When a (1 0 0) slab of intermetallic Au₃Sn₄ (space group C2/m, monoclinic) (7.5 Å film) is calculated with r2SCAN meta-GGA, the density of states within about 0.2 eV of the Fermi level is 0.461 states/eV per atom.
We ran DFT (PBEsol) on a P_Se center (site 3 of 3) in Pb₄SnS₂Se₃ (space group R3m, rhombohedral) (1 in 12) (remark: doubtful) and found that its substitution energy is 1.3 eV.
When the (10-10) surface of AgCuNiSn (space group R-3m) (6.3 Å film) is calculated with DFT (PBEsol), the calculated band gap is 0.0 eV.
When a (1 1 0) slab of intermetallic Y₈RuCu₂ (space group C2/m, monoclinic) (9.6 Å film) is calculated with SG4 (remark: doubtful: it includes the strain energy of another functional's geometry), the surface energy is 1.2 J/m².
We ran HSE06 hybrid DFT on Bi substituting for Pb (site 2 of 7) in Pb7S3Se3Te (space group P1) (1 in 14) and found that its substitution energy is 1.2 eV.
When a Mn_Ge center in D03 Fe₃Ge (1 in 8) is calculated with optB88-vdW, the density of states within about 0.4 eV of the Fermi level is 0.989 states/eV per atom, the spin polarisation near the Fermi level is -7.45 %, the net spin moment of the cell is 46.75 μB and the largest spin moment on one atom is 2.498 μB.
We ran HSE06+D3 on boron monoselenide (BSe) (space group Fmm2, orthorhombic) and found that its volume is 17 Å³ per atom.
We ran r2SCAN meta-GGA on the titanium niobium aluminum nitride TiNbAlN (space group P6̄m2, hexagonal) and found that its lattice constant a is 3.002 Å and its lattice constant c is 13.91 Å.
When an Ir_Co center (next to 8 Co and 4 Cr) in intermetallic CrCo₃ (space group P4/mmm, tetragonal) (1 in 24) is calculated with MACE-MPA-0 (machine-learned potential), the substitution energy is -0.2 eV.
We ran r2SCAN meta-GGA on the (11-20) surface of Ni2Ga2Al (space group P-3m1) (4.0 Å film) and found that its density of states within about 0.2 eV of the Fermi level is 0.635 states/eV per atom.
We ran DFT (PBEsol) on intermetallic CaLaAuZn (space group F4̄3m, cubic) and found that its elastic constant C44 is 28.25 GPa, its Poisson's ratio (Hill average) is 0.314, its longitudinal speed of sound in a polycrystal is 3.484 km/s, its transverse speed of sound in a polycrystal is 1.813 km/s and its elastic Debye temperature is 208.5 K.
When intermetallic Nb₅Mo (space group Cmmm, orthorhombic) is calculated with r2SCAN meta-GGA, the lattice constant a is 3.271 Å, the lattice constant b is 13.65 Å, the lattice constant c is 4.712 Å, the density is 8.848 g/cm³, the mean distance to the nearest neighbour is 2.764 Å and the mean distance from Nb to its 8 nearest neighbours is 2.842 Å.